| formula | space group | system | theory | remark | result |
|---|---|---|---|---|---|
| Al2TaTi | P4/mmm | point defect Zn(Al), 1 out of 16 | DFT-r2SCAN | - | density of states within about 0.4 eV of the Fermi level 0.564 states/eV per atom |
| TaSi2 (tantalum disilicide) | P3_212 | - | DFT-r2SCAN | - | density of states within about 0.4 eV of the Fermi level 0.284 states/eV per atom |
| InNi3 | Pm-3m | point defect Sc(Ni), 1 out of 24 | PBEsol+DMFT | - | largest lasting moment of a d shell in the paramagnet 0.268 μB; largest instantaneous moment of a d shell 1.020 μB |
| C6Ca3Mg | Pm | - | Hartree-Fock | - | volume 17 Å³/atom |
| CaGeO7SiZr | P1 | - | HSE06+BSE | - | binding energy of the lowest direct exciton 0.993 eV; energy of the lowest bright exciton 5.443 eV; refractive index at 589 nm with excitons 1.895 |
| rock-salt tantalum carbide | Fm-3m | point defect Ir(Ta), 1 out of 16 | DFT-r2SCAN | - | lattice constant a 4.459 Å; mean distance from the doped site to its 6 nearest neighbours 2.227 Å; change in volume per atom -0.229 % |
| (100) Ag2BaGeS4 surface | I222 | film thickness 10.0 Å | mTASK | doubtful: a label or description may not fit the structure that was computed | electron affinity 2.7 eV |
| (11-20) FeIr2Pd surface | R3m | film thickness 5.4 Å | PBEsol+DMFT | - | largest lasting moment of a d shell in the paramagnet 2.547 μB; largest instantaneous moment of a d shell 2.793 μB |
| (100) FeNb2 surface | I4/mcm | film thickness 12.0 Å | DFT-PBEsol | - | work function 3.5 eV |
| CMn2Zn | P6_3/mmc | point defect N(C), 12.5% N doping | optB86b-vdW | - | density of states within about 0.4 eV of the Fermi level 0.666 states/eV per atom; spin polarisation near the Fermi level 2.73 %; net spin moment of the cell 30.13 μB; largest spin moment on one atom 2.023 μB |
| NiCu3O6 | Cmmm | Cl substituting for O (4-fold site), 1 in 18 | DFT-PBEsol | - | density of states within about 0.4 eV of the Fermi level 0.699 states/eV per atom; spin polarisation near the Fermi level -1.63 %; net spin moment of the cell 2.664 μB; largest spin moment on one atom 0.502 μB |
| Fe3Hf2Sn | P6_3/mmc | neutral point defect V(Sn), supercell size: 36 atoms | r2SCAN+rVV10 | - | density of states within about 0.4 eV of the Fermi level 0.636 states/eV per atom; spin polarisation near the Fermi level -22.66 %; net spin moment of the cell 29.17 μB; largest spin moment on one atom 2.474 μB |